r²SCAN run on CePt4In (F-43m), (100) surface, ending in half a plane of Ce over 2 Pt finished: directionally averaged tensile surface stress = 2.6 N/m
r2SCAN+rVV10 run on ordered ZnSnSb0.5As1.5 (001) (C2), top layer a half-occupied layer of Sb, then Zn finished: directionally averaged tensile surface stress = 1.3 N/m
r²SCAN run on Mg (100) (I4/mmm), top layer a half-occupied layer of Mg, then Mg finished: directionally averaged tensile surface stress = 0.9 N/m
r²SCAN run on AgAlSe2 (R-3m), (01-18) surface, ending in Se over AgAl finished: directionally averaged tensile surface stress = 1.2 N/m
r²SCAN run on Cs1 Cu5 Se3 (001) (Pmma), top layer Cs, then 2 Se finished: directionally averaged tensile surface stress = 0.3 N/m
r²SCAN run on BaNi2Ge2 (I4/mmm), (110) surface, ending in half a plane of BaGe2 over 2 Ni finished: directionally averaged tensile surface stress = 0.4 N/m
r²SCAN run on Ca1 O5 Te2 (010) (P2_1/c), top layer O (out of TeO), then Ca, Te, Te (out of TeO) and O finished: directionally averaged tensile surface stress = 0.0 N/m
r²SCAN run on LaCrS3 (Pnma), (101) surface, ending in S over La finished: directionally averaged tensile surface stress = 1.0 N/m